Calculated properties

Within DFT (r2SCAN), Ca2Zn3InAl4 in P-4m2, no. 115 is found to have an electrons per atom (filled shells, Zn 3d) of 9.9, a band centre from the Fermi level (filled shells, Zn 3d) of -7.59 eV, an electrons per atom (filled shells, In 5s) of 1.1, a band centre from the Fermi level (filled shells, In 5s) of -6.45 eV, an electrons per atom (filled shells, In 5p) of 2.6 and a band centre from the Fermi level (filled shells, In 5p) of -3.45 eV.

C10H14B2CdCl4N2O4 in P-1 was studied in r2SCAN+rVV10, where its electrons per atom (filled shells, Cl 3p) equals 5.7 and its band centre from the valence band top (filled shells, Cl 3p) equals -1.01 eV.

Sc4PdCu2Ag in R-3m was studied in DFT (r2SCAN), where its electrons per atom (filled shells, Sc 3d) equals 1.9, its band centre from the Fermi level (filled shells, Sc 3d) equals -1.94 eV, its electrons per atom (filled shells, Pd 4d) equals 9.3, its band centre from the Fermi level (filled shells, Pd 4d) equals -3.80 eV, its electrons per atom (filled shells, Cu 3d) equals 9.7 and its band centre from the Fermi level (filled shells, Cu 3d) equals -3.19 eV.

SmCoAsO in P4/nmm, no. 129 was studied in DFT (r2SCAN), where its electrons per atom (filled shells, Sm 5d) equals 1.5, its band centre from the Fermi level (filled shells, Sm 5d) equals -4.52 eV, its electrons per atom (filled shells, Co 3d) equals 8.0, its band centre from the Fermi level (filled shells, Co 3d) equals -1.95 eV, its electrons per atom (filled shells, As 4s) equals 1.6 and its band centre from the Fermi level (filled shells, As 4s) equals -11.89 eV.

Within DFT (r2SCAN), ScHf3Ni2 in Pmc2_1, no. 26 is found to have an electrons per atom (filled shells, Sc 3d) of 1.8, a band centre from the Fermi level (filled shells, Sc 3d) of -1.69 eV, an electrons per atom (filled shells, Hf 5d) of 3.2, a band centre from the Fermi level (filled shells, Hf 5d) of -2.11 eV, an electrons per atom (filled shells, Ni 3d) of 8.7 and a band centre from the Fermi level (filled shells, Ni 3d) of -2.56 eV.

Ag4TeSe5 in I4/m was studied in DFT (r2SCAN), where its electrons per atom (filled shells, Ag 4d) equals 9.7, its band centre from the Fermi level (filled shells, Ag 4d) equals -3.92 eV, its electrons per atom (filled shells, Te 5s) equals 1.9, its band centre from the Fermi level (filled shells, Te 5s) equals -11.86 eV, its electrons per atom (filled shells, Te 5p) equals 3.4 and its electrons per atom (filled shells, Se 4p) equals 4.6.

LaAuAl2 in Cmcm, no. 63 was studied in DFT (r2SCAN), where its electrons per atom (filled shells, La 5d) equals 2.4, its band centre from the Fermi level (filled shells, La 5d) equals -2.70 eV, its electrons per atom (filled shells, La 4f) equals 0.2, its band centre from the Fermi level (filled shells, La 4f) equals -2.16 eV, its electrons per atom (filled shells, Au 5d) equals 9.5 and its band centre from the Fermi level (filled shells, Au 5d) equals -5.64 eV.

BaAg2Zn5 in Immm was studied in DFT (r2SCAN), where its electrons per atom (filled shells, Ba 5p) equals 6.0, its band centre from the Fermi level (filled shells, Ba 5p) equals -13.50 eV, its electrons per atom (filled shells, Ag 4d) equals 9.9, its band centre from the Fermi level (filled shells, Ag 4d) equals -5.20 eV, its electrons per atom (filled shells, Zn 3d) equals 10 and its band centre from the Fermi level (filled shells, Zn 3d) equals -7.41 eV.

lead palladium oxide in Imma, no. 74 was studied in DFT (r2SCAN), where its electrons per atom (filled shells, O 2p) equals 4.9 and its band centre from the Fermi level (filled shells, O 2p) equals -4.65 eV.

Within r2SCAN+U, K3MgTi7O16 in P1, no. 1 is found to have an electrons per atom (filled shells, K 3p) of 6.0, a band centre from the valence band top (filled shells, K 3p) of -14.49 eV, an electrons per atom (filled shells, Ti 3d) of 2.0, a band centre from the valence band top (filled shells, Ti 3d) of -5.63 eV, an electrons per atom (filled shells, O 2p) of 5.0 and a band centre from the valence band top (filled shells, O 2p) of -5.01 eV.

Sr3TeSe2 in P-3m1, no. 164 was studied in r2SCAN+rVV10, where its electrons per atom (filled shells, Te 5s) equals 1.8, its band centre from the valence band top (filled shells, Te 5s) equals -9.62 eV, its electrons per atom (filled shells, Te 5p) equals 5.4, its band centre from the valence band top (filled shells, Te 5p) equals -1.18 eV, its electrons per atom (filled shells, Se 4p) equals 5.5 and its band centre from the valence band top (filled shells, Se 4p) equals -1.69 eV.

Within r2SCAN+rVV10, K4Ce3ScS8 in R-3m is found to have an electrons per atom (filled shells, S 3p) of 4.9 and a band centre from the valence band top (filled shells, S 3p) of -3.21 eV.

Within DFT (r2SCAN), Au8In2Bi in P-1, no. 2 is found to have an electrons per atom (filled shells, Au 5d) of 9.7, a band centre from the Fermi level (filled shells, Au 5d) of -4.49 eV, an electrons per atom (filled shells, In 5s) of 1.4, a band centre from the Fermi level (filled shells, In 5s) of -5.63 eV, an electrons per atom (filled shells, In 5p) of 2.2 and a band centre from the Fermi level (filled shells, In 5p) of -3.92 eV.

Within DFT (r2SCAN), LaCu2GaSn in P4/nmm, no. 129 is found to have an electrons per atom (filled shells, Ga 4s) of 1.2, a band centre from the Fermi level (filled shells, Ga 4s) of -6.29 eV, an electrons per atom (filled shells, Ga 4p) of 2.3, a band centre from the Fermi level (filled shells, Ga 4p) of -2.62 eV, an electrons per atom (filled shells, Sn 5s) of 1.4 and a band centre from the Fermi level (filled shells, Sn 5s) of -7.64 eV.

Within r2SCAN+rVV10, Y6Bi3SbTe2 in C2/m, no. 12 is found to have an electrons per atom (filled shells, Y 4d) of 2.0, an electrons per atom (filled shells, Bi 6s) of 1.6, a band centre from the Fermi level (filled shells, Bi 6s) of -11.43 eV, an electrons per atom (filled shells, Bi 6p) of 3.9, a band centre from the Fermi level (filled shells, Bi 6p) of -2.84 eV and an electrons per atom (filled shells, Sb 5s) of 1.5.

Within DFT (r2SCAN), Sc5As2Se in Pnma, no. 62 is found to have an electrons per atom (filled shells, Sc 3d) of 2.0, a band centre from the Fermi level (filled shells, Sc 3d) of -1.90 eV, an electrons per atom (filled shells, As 4s) of 1.6, a band centre from the Fermi level (filled shells, As 4s) of -11.63 eV, an electrons per atom (filled shells, As 4p) of 4.1 and a band centre from the Fermi level (filled shells, As 4p) of -3.60 eV.